DFT results

compound, symmetry, functional, result
C8H6CuN3, #14, r2SCAN+rVV10, distance to the convex hull 205 meV atom⁻¹; cohesion energy 5.20 eV atom⁻¹; volumetric mass density 2.03 g/cm3
Ca2LaPaSe6, #146, r2SCAN+rVV10, distance to the convex hull 87 meV atom⁻¹; cohesion energy 5.15 eV atom⁻¹; volumetric mass density 5.06 g/cm3; formation energy with SOC -1.980 eV atom⁻¹